Calculated properties

Q: What does DFT-r2SCAN give for La₈CoCu₂ intermetallic in C2/m?
A: The EFG tensor eigenvalue V_zz for Co is -6.31 ×10²¹ V/m², the Co-site field-gradient asymmetry parameter is 0.52, the magnitude of e²qQ/h at the Co site is 64.1 MHz, the maximum cobalt nuclear quadrupole resonance (NQR) frequency is 13.4 MHz, the EFG tensor eigenvalue V_zz for Cu is -3.42 ×10²¹ V/m² and the Cu-site field-gradient asymmetry parameter is 0.59.

Task: estimate the r²SCAN+rVV10 result for sodium lithium thallium telluride (NaLiTl₂Te₂) in Ibam.
Answer: EFG tensor eigenvalue V_zz for Na -0.31 ×10²¹ V/m², Na-site field-gradient asymmetry parameter 0.40, magnitude of e²qQ/h at the Na site 0.771 MHz, maximum sodium nuclear quadrupole resonance (NQR) frequency 0.396 MHz, EFG tensor eigenvalue V_zz for Li -0.017 ×10²¹ V/m² and Li-site field-gradient asymmetry parameter 0.99

Q: What does r²SCAN+rVV10 give for KTi₃Bi₅ intermetallic in P6/mmm?
A: The EFG tensor eigenvalue V_zz for K is 0.36 ×10²¹ V/m², the K-site field-gradient asymmetry parameter is 0.00, the magnitude of e²qQ/h at the K site is 0.518 MHz, the maximum potassium nuclear quadrupole resonance (NQR) frequency is 0.259 MHz, the EFG tensor eigenvalue V_zz for Ti is -6.06 ×10²¹ V/m² and the Ti-site field-gradient asymmetry parameter is 0.41.

Task: estimate the r²SCAN+U result for sodium yttrium plutonium chloride (NaYPuCl₆) in P3̄1c.
Answer: EFG tensor eigenvalue V_zz for Cl 4.72 ×10²¹ V/m², Cl-site field-gradient asymmetry parameter 0.79, magnitude of e²qQ/h at the Cl site 9.33 MHz and maximum chlorine nuclear quadrupole resonance (NQR) frequency 5.12 MHz

Task: estimate the DFT-r2SCAN result for barium iron nitride (BaFeN₂) in Cmce.
Answer: EFG tensor eigenvalue V_zz for Ba -13.7 ×10²¹ V/m², Ba-site field-gradient asymmetry parameter 0.90, magnitude of e²qQ/h at the Ba site 78.2 MHz, maximum barium nuclear quadrupole resonance (NQR) frequency 44.1 MHz, EFG tensor eigenvalue V_zz for Fe 3.10 ×10²¹ V/m² and Fe-site field-gradient asymmetry parameter 0.53

Task: estimate the r²SCAN+rVV10 result for francium platinum sulfide (Fr₂Pt₃S₄) in Fmmm.
Answer: EFG tensor eigenvalue V_zz for Fr -13.0 ×10²¹ V/m², Fr-site field-gradient asymmetry parameter 0.06, EFG tensor eigenvalue V_zz for S -4.01 ×10²¹ V/m², S-site field-gradient asymmetry parameter 0.11, magnitude of e²qQ/h at the S site 6.73 MHz and maximum sulfur nuclear quadrupole resonance (NQR) frequency 3.37 MHz

Task: estimate the r²SCAN+rVV10 result for C₁₇H₁₃Cl₂NO₄ in P1̄.
Answer: EFG tensor eigenvalue V_zz for N -8.34 ×10²¹ V/m², N-site field-gradient asymmetry parameter 0.25, magnitude of e²qQ/h at the N site 4.12 MHz and maximum nitrogen nuclear quadrupole resonance (NQR) frequency 3.35 MHz

Q: What does DFT-r2SCAN give for Ca2CuIn8 in P4/mmm?
A: The EFG tensor eigenvalue V_zz for Ca is 0.26 ×10²¹ V/m², the Ca-site field-gradient asymmetry parameter is 0.00, the magnitude of e²qQ/h at the Ca site is 0.253 MHz, the maximum calcium nuclear quadrupole resonance (NQR) frequency is 0.054 MHz, the EFG tensor eigenvalue V_zz for Cu is -0.28 ×10²¹ V/m² and the Cu-site field-gradient asymmetry parameter is 0.00.